DFT results

At the r2SCAN level, MgZn$_2$Te$_3$ (P3m1) shows an average volume per atom of 30.2 Å³ per atom.